Formula  Space group  Method  Remark  Result
HfZr  P-6m2  GGA-PBEsol  -  lattice constant a 3.172 Å; lattice constant c 5.054 Å; density 10.17 g/cm³; mean distance to the nearest neighbour 3.121 Å; shortest distance from Zr to another atom 3.121 Å
In2BAlAs4  P3m1  GGA-PBEsol  -  volume 23 Å³ per atom
K2CdSe2O6  R-3m  GGA-PBE  without LO-TO splitting  highest zone-center phonon 774 cm⁻¹
HfTiN$_{2}$  P-6m2, no. 187  LAK  -  density of states within about 0.2 eV of the Fermi level 0.269 states/eV per atom; mean Fermi velocity 4.912 10⁵ m/s